{"formula": "AgAuF4", "sg": "C2/c", "xc": "r²SCAN+rVV10", "Vzz at the Au nucleus [×10²¹ V/m²]": -18.8, "asymmetry parameter η of the Au EFG tensor": 0.48, "size of the Au NMR quadrupolar coupling CQ [MHz]": 249, "highest-frequency Au NQR line [MHz]": 129}
{"formula": "hexagonal Na3Bi", "sg": "P6_3/mmc", "case": "holes in the valence band", "xc": "HSE06 with spin–orbit coupling", "max. power factor/τ (Seebeck magnitude ≥ 100 μV/K, T = 300 K) [×10¹⁰ W/(m K² s)]": 3.3, "max. power factor/τ (Seebeck magnitude ≥ 100 μV/K, T = 600 K) [×10¹⁰ W/(m K² s)]": 16}
{"formula": "V4MoMn", "sg": "P4/mmm", "xc": "r²SCAN with spin–orbit coupling", "mL(Mn) with spins along the c direction [μ_B]": 0.010, "Mn orbital moment for magnetization along the a axis [μ_B]": 0.009}
{"formula": "YB3O6", "sg": "Ibam", "xc": "r²SCAN", "polaronic electron mass [m0]": 2.3}
{"formula": "FeVMoO7", "sg": "P-1", "case": "T/K = 300", "xc": "r²SCAN+U", "median free path ℓ of the phonons that carry heat [nm]": 3.2, "median phonon lifetime (heat-carrying modes) [ps]": 1.7}
{"formula": "LaAuZn2", "sg": "Amm2", "xc": "r²SCAN", "Vzz at the Au nucleus [×10²¹ V/m²]": 12.1, "asymmetry parameter η of the Au EFG tensor": 0.21, "size of the Au NMR quadrupolar coupling CQ [MHz]": 160, "highest-frequency Au NQR line [MHz]": 80.8}
{"formula": "Gd2YIrAu2In3", "sg": "Amm2", "xc": "r²SCAN", "Vzz at the Ir nucleus [×10²¹ V/m²]": 14.0, "asymmetry parameter η of the Ir EFG tensor": 0.47, "size of the Ir NMR quadrupolar coupling CQ [MHz]": 275, "highest-frequency Ir NQR line [MHz]": 143, "Vzz at the Au nucleus [×10²¹ V/m²]": 27.9, "asymmetry parameter η of the Au EFG tensor": 0.13}
{"formula": "CdSnP2(100) on a MgSiAs2(001) substrate", "xc": "r²SCAN+rVV10", "remark": "not checked against measurements", "valence-band edge of CdSnP2 above that of MgSiAs2 [eV]": 0.03}
{"formula": "K2Au2P2Se6", "sg": "C2/m", "xc": "r²SCAN+rVV10", "size of the Au NMR quadrupolar coupling CQ [MHz]": 616, "highest-frequency Au NQR line [MHz]": 309}
{"formula": "CoNiIr", "sg": "C2/m", "xc": "r²SCAN", "Vzz at the Co nucleus [×10²¹ V/m²]": -1.89}
{"formula": "Cu10Te4S13", "sg": "Cm", "case": "Cu self-interstitial (Cu_i)", "xc": "HSE", "remark": "further charges may be stable", "(+/−) charge transition level above the VBM [eV]": 1.11, "(+/−) charge transition level below the CBM [eV]": 0.14}
{"formula": "Ru2Pt", "sg": "P-3m1", "xc": "r²SCAN", "Vzz at the Pt nucleus [×10²¹ V/m²]": 5.52, "asymmetry parameter η of the Pt EFG tensor": 0.00}
{"formula": "Sr3ScP3", "sg": "P2_1/c", "case": "missing Sc atom (v_Sc)", "xc": "r²SCAN+rVV10 with HSE06 band edges", "ZPL (e⁻ capture at q = +3) [eV]": 1.32}
{"formula": "BaIr2", "sg": "P6/mmm", "case": "Mössbauer hyperfine parameters of 193Ir", "xc": "r²SCAN", "iridium quadrupole splitting Δ [mm/s]": 2.69, "Vzz at the Ir nucleus [×10²¹ V/m²]": 16.2, "asymmetry parameter η of the Ir EFG tensor": 0.67}
{"formula": "Sr4As2O", "sg": "I4/mmm", "case": "interstitial Sr", "xc": "r²SCAN+rVV10 with HSE06 band edges", "remark": "further charges may be stable", "(+/0) charge transition level above the VBM [eV]": 1.82}
{"formula": "Sr7Ca2", "sg": "P-31m", "xc": "r²SCAN", "plasma frequency [eV]": 0.86, "rms Fermi velocity ⟨v_F²⟩^(1/2) [×10⁵ m/s]": 2.07, "ρ·λ [×10⁻¹⁶ Ω m²]": 158, "lowest plasma frequency ωp [eV]": 0.83, "ħω_p (max) [eV]": 0.87, "ρλ product along the best axis [×10⁻¹⁶ Ω m²]": 153}